{"formula": "L12 InZr3", "xc": "r2SCAN", "highest mode slope [cm-1/GPa]": 3.6, "highest mode Gruneisen parameter": 2.00, "least Gruneisen parameter of modes from 50 cm-1": 1.13, "bulk modulus [GPa]": 100}
{"formula": "Mg3Rb4H10", "sg": "Cmce, No. 64", "case": "at 300 K", "xc": "r2SCAN", "median free path (heat carriers) [nm]": 29, "median speed (heat carriers) [km/s]": 2.0, "median lifetime (heat carriers) [ps]": 15}